The arsenic-nitrogen pair (As$_{Si}$–N$_{O}$) in α-quartz SiO$_2$ (q = +1, S = 1/2, approximately C1 symmetry) was studied in r2SCAN on HSE06 geometries, where its net spin on all the As atoms equals 0.00 electrons, its net spin on all the N atoms equals 0.86 electrons, its net spin on all the O atoms equals 0.14 electrons and its net spin on all the Si atoms equals -0.01 electrons. Within HSE06, Ga on As's site in zinc-blende GaAs (space group F-43m) (charge -1, spin 1/2, about C3v symmetry) is found to have a net spin on all the As atoms of 0.38 electrons and a net spin on all the Ga atoms of 0.62 electrons.